Meep, on r2SCAN gives hexagonal MnCoGe [P6$_{3}$mc, #186] a wire-grid polarizer extinction ratio at 365 nm of 26.9 dB and a wire grid polarizer transmission (365 nm) of 65 %.
Meep, on r2SCAN with the gap of HSE06 gives TlAgTe3 [C2/c] a wire-grid polarizer extinction ratio at 365 nm of 30.7 dB and a wire grid polarizer transmission (365 nm) of 65 %.
Meep, on r2SCAN predicts that orthorhombic HfSb [Cmcm, #63] has a wire-grid polarizer extinction ratio at 365 nm of 33.6 dB and a wire grid polarizer transmission (365 nm) of 64 %.
Meep, on r2SCAN gives cubic Cu$_{2}$HfGa [Fm$\bar{3}$m, #225] a wire-grid polarizer extinction ratio at 365 nm of 30.0 dB and a wire grid polarizer transmission (365 nm) of 65 %.
Meep, on r2SCAN with the gap of VASP's G0W0@r2SCAN predicts that rhombohedral NaCrSe$_{2}$ [R$\bar{3}$m, #166] (gap: G0W0, wavelength: 365, period: 100, width: 30, height: 150) has a wire-grid polarizer extinction ratio at 365 nm of 18.2 dB and a wire grid polarizer transmission (365 nm) of 70 %.
Meep, on r2SCAN+rVV10 with the gap of HSE06 predicts that monoclinic BaBi$_{2}$O$_{4}$ [C2/m, #12] has a wire-grid polarizer extinction ratio at 365 nm of 0.2 dB and a wire grid polarizer transmission (365 nm) of 96 %.
Meep, on r2SCAN gives triclinic Hg$_{4}$In$_{3}$ [P$\bar{1}$, #2] a wire-grid polarizer extinction ratio at 365 nm of 23.2 dB and a wire grid polarizer transmission (365 nm) of 77 %.
Meep, on r2SCAN gives rhombohedral Ba$_{3}$Ru$_{2}$O$_{9}$ [R$\bar{3}$m, #166] (gap: HSE06, wavelength: 365, period: 100, width: 30, height: 150) a wire-grid polarizer extinction ratio at 365 nm of 10.9 dB and a wire grid polarizer transmission (365 nm) of 62 %.
Meep, on r2SCAN gives trigonal HfTaFe$_{4}$ [P$\bar{3}$m1, #164] a wire-grid polarizer extinction ratio at 365 nm of 31.5 dB and a wire grid polarizer transmission (365 nm) of 66 %.
Meep, on r2SCAN gives hexagonal PrAuIn [P$\bar{6}$2m, #189] a wire-grid polarizer extinction ratio at 365 nm of 28.0 dB and a wire grid polarizer transmission (365 nm) of 67 %.
Meep, on r2SCAN predicts that cubic Pu$_{6}$Tl$_{2}$C [Fm$\bar{3}$m, #225] has a wire-grid polarizer extinction ratio at 365 nm of 24.1 dB and a wire grid polarizer transmission (365 nm) of 65 %.
Meep, on r2SCAN predicts that Sc4Co4Ge7 [I4/mmm] has a wire-grid polarizer extinction ratio at 365 nm of 30.2 dB and a wire grid polarizer transmission (365 nm) of 65 %.
Meep, on r2SCAN predicts that ScNiSn [P-62m] has a wire-grid polarizer extinction ratio at 365 nm of 33.9 dB and a wire grid polarizer transmission (365 nm) of 66 %.
Meep, on r2SCAN gives tetragonal Ba$_{2}$CuOsO$_{6}$ [I4/mmm, #139] a wire-grid polarizer extinction ratio at 365 nm of 14.8 dB and a wire grid polarizer transmission (365 nm) of 68 %.
Meep, on r2SCAN with the gap of HSE06 predicts that BaCr2O4 [Pmmn] has a wire-grid polarizer extinction ratio at 365 nm of 0.0 dB and a wire grid polarizer transmission (365 nm) of 96 %.
Meep, on r2SCAN+rVV10 predicts that Cu2ZnGeTe3S [Cm] has a wire-grid polarizer extinction ratio at 365 nm of 23.3 dB and a wire grid polarizer transmission (365 nm) of 68 %.
Meep, on r2SCAN+rVV10 with the gap of VASP's G0W0@r2SCAN gives CdI2-type CoI$_{2}$ (gap: G0W0, wavelength: 365, period: 100, width: 30, height: 150) a wire-grid polarizer extinction ratio at 365 nm of 6.9 dB and a wire grid polarizer transmission (365 nm) of 84 %.
Meep, on r2SCAN+rVV10 gives monoclinic Ag$_{2}$TeSe$_{2}$ [C2/m, #12] a wire-grid polarizer extinction ratio at 365 nm of 23.2 dB and a wire grid polarizer transmission (365 nm) of 65 %.
Meep, on r2SCAN predicts that rhombohedral Sc$_{2}$Fe$_{3}$Co [R$\bar{3}$m, #166] has a wire-grid polarizer extinction ratio at 365 nm of 29.5 dB and a wire grid polarizer transmission (365 nm) of 67 %.
Meep, on r2SCAN predicts that monoclinic La$_{3}$Cu$_{2}$In$_{3}$ [C2/m, #12] has a wire-grid polarizer extinction ratio at 365 nm of 22.8 dB and a wire grid polarizer transmission (365 nm) of 65 %.
Meep, on r2SCAN gives tetragonal Mg$_{2}$Ag$_{6}$In [P4$_{2}$/mnm, #136] a wire-grid polarizer extinction ratio at 365 nm of 18.9 dB and a wire grid polarizer transmission (365 nm) of 68 %.
Meep, on r2SCAN gives monoclinic Hf$_{2}$CuSi$_{2}$ [C2/m, #12] a wire-grid polarizer extinction ratio at 365 nm of 33.7 dB and a wire grid polarizer transmission (365 nm) of 64 %.
Meep, on r2SCAN predicts that tetragonal Ho$_{2}$CdH$_{2}$ [I4/mmm, #139] has a wire-grid polarizer extinction ratio at 365 nm of 20.4 dB and a wire grid polarizer transmission (365 nm) of 64 %.
Meep, on r2SCAN predicts that Cs2Mg5Ga3 [I4/mmm] has a wire-grid polarizer extinction ratio at 365 nm of 25.3 dB and a wire grid polarizer transmission (365 nm) of 71 %.